Simulation summary

Task: estimate the Boltzmann equation in r²SCAN+rVV10 result for ZnCu$_2$SiSeS$_3$ (space group Cm, monoclinic).
Answer: relative coherence contribution to the lattice thermal conductivity at 300 K (BTE, r2SCAN) 1.55 %, κ$_L$ anisotropy (max/min) at 300 K from the r²SCAN phonon BTE 1.17, lowest directional κ$_L$ at 300 K (r2SCAN, phonon BTE) 6.65 W m-1 K-1, average phonon linewidth-to-frequency ratio at 300 K from the Boltzmann transport equation with r2SCAN 2.28 % and average lattice thermal conductivity at 300 K (r2SCAN+rVV10) 7.07 W m-1 K-1

Task: estimate the r²SCAN result for the (1 1 4) face of SnPt$_2$ (space group I4/mmm, tetragonal).
Answer: surface energy γ 1.0 J m-2

Q: What does Meep, on r²SCAN+rVV10 give for Bi$_3$Se$_2$ (space group R$\bar{3}$m, rhombohedral)?
A: The polarization extinction ratio (PER) of the wire grid at 248 nm is 16.5 dB and the wire-grid transmission for the passed polarisation at 248 nm is 47 %.

Q: What does the Bethe-Salpeter equation for an X-ray absorption spectrum (on r²SCAN's bands) give for ErO(OH) (space group P21/m) (remark: at one of O's 2 sites)?
A: The σ$_{abs}$ at the first O K-edge XAS peak (BSE) is 1.60 Mb.